Simulation summary

According to ωB97X-D3(BJ), gaseous P(vinyl)3⁺ (doublet, cation of: trivinylphosphine) has a zero-point vibrational energy of 3.537 eV.
According to DLPNO-CCSD(T)/CBS//B3LYP-D4 plus ωB97M-V/SMD solvation, the aqueous-phase reaction between HF and Si(OH)(NH2)3 forming NH3 and SiF(OH)(NH2)2 (undissociated species, c = 1 mol/L, pure H2O as implicit solvent only) (remark: checked against only a few measurements; the continuum hydrates HF too weakly) has a G(products) − G(reactants) at 25 °C of -92.8 kJ mol⁻¹.
At the transition-state theory on r²SCAN+rVV10 level, the reaction O-H* + MoCl5 → O-MoCl4* + HCl at a full inhibitor layer of bis(dimethylamino)dimethylsilane (bound by SiMe2(NMe2)2 + H* → SiC4H12N* + C2H7N; 2.0 per nm²) on a-TiO2 with a surface OH coverage of 4.1 per nm² (10 Pa gas pressure, 1.46 nm² cell) (remark: not checked against measurements; one patch of a glass that a learned potential made; the adsorbed precursor is ionized, so this holds only at about one per cell; with estimated vibrations) shows an Arrhenius activation energy at 400 °C, relative to the adsorbed state of 0.46 eV, a log10 of the pre-exponential factor for the reaction from the adsorbed state in s⁻¹ at 400 °C of 12.6 and a log k (base 10, k in s⁻¹) for the surface reaction from the adsorbed state at 400 °C of 9.1.
At the scalar-relativistic r²SCAN level, an isolated pair of neutral Rh and Bi atoms (lowest electronic state found) shows a highest occupied molecular orbital (HOMO) energy at r = 0.4 Å of -5.25 eV, a highest occupied molecular orbital (HOMO) energy at r = 0.45 Å of -5.49 eV, a highest occupied molecular orbital (HOMO) energy at r = 0.5 Å of -5.14 eV, a highest occupied molecular orbital (HOMO) energy at r = 0.6 Å of -3.18 eV, a highest occupied molecular orbital (HOMO) energy at r = 0.7 Å of -3.18 eV and a highest occupied molecular orbital (HOMO) energy at r = 0.8 Å of -4.17 eV.
According to binary-encounter-Bethe (BEB) theory on Hartree-Fock orbitals with an ωB97M-V threshold, gaseous Hf(SiH3)4 (name: tetrakis(silyl)hafnium) (remark: not checked against measurements; Hartree-Fock's electronic state may differ from DFT's) has a σ_ion (total, electron impact, 70 eV) of 23.0 Å², a σ_ion (total, electron impact, 100 eV) of 21.2 Å², a σ_ion (total, electron impact, 200 eV) of 15.6 Å², a σ_ion (total, electron impact, 500 eV) of 8.60 Å² and a σ_ion (total, electron impact, 1000 eV) of 5.08 Å².
At the DFT-r2SCAN level, hexagonal aluminum nitride (No. 186) (B4 phase, fixed isotropic pressure 4 GPa, tensile axis [2-1-10], all other stresses relaxed, hydrostatic state as the reference for stress and strain) shows a length of the most stretched Al–N bond at 12.5% tensile strain of 1.947 angstrom, a length of the most stretched Al–N bond at 15% tensile strain of 1.956 angstrom and a length of the most stretched Al–N bond at 16.2% tensile strain of 1.957 angstrom.
According to DFT-r2SCAN, an unsupported (110) film with a thickness of 0.23 nm, made of cubic tantalum (No. 229) (number of atomic layers N = 1) (remark: this method missed its lab check on elements' work functions) has a work function of 4.83 eV.
According to scalar-relativistic MP2, the Ar–Pt pair (neutral atoms, isolated) (lowest state identified, spin-unrestricted SCF) (remark: unlike r2SCAN's) has a Nα − Nβ at R = 2.4 Å of 0.00 and a Nα − Nβ at R = 2.6 Å of 0.00.
According to r²SCAN on r²SCAN+rVV10 geometries, a surface Si atom (bonded to 3 N, and to O of the adsorbate; 0.2 Å below the adsorbate-free surface's top heavy atom) beside reacted H2O (split into OH (on Si) and H (on N)) on adsorbate-free β-Si3N4(0001) (θ = 0.67 nm⁻²) (remark: the surface is metastable, as it has a lower form; other products may be lower) has a ground-state partial charge on Si from Bader analysis of 3.12 e and a q_Bader(Si) with the core hole (hole charge included) of 3.15 e.
At the ωB97X-D3(BJ) level, gaseous PbO⁻ (doublet, anion of: lead monoxide) shows a Pb-O internuclear distance of 1.956 angstrom.
At the RPBE on rescaled rev-vdW-DF2 geometries level, one zinc atom incorporated substitutionally on the silicon sublattice of tetragonal MoSi2 at 2.3 Å below the Mo/Si-terminated (110) surface (remark: the same calculation in rev-vdW-DF2 missed its lab check on pure metals) shows a reaction energy ΔE for host + Zn(s) → Zn-substituted host + Si(s) of 1.32 eV and a segregation energy relative to the equivalent site 4.5 Å below the surface (negative if this site is favored) of 0.10 eV.
According to HSE06 (relaxed in HSE06), nitrogen substituting for oxygen in amorphous gallium zinc oxide with Ga:Zn = 1:5 (O site originally coordinated by four Zn atoms at 1.89, 1.94, 1.96 and 2.19 Å) (remark: a learned potential made the glass; not checked against measurements, and a related check on crystals missed; one site in one model) has an effective correlation energy U_eff of 0.00 eV.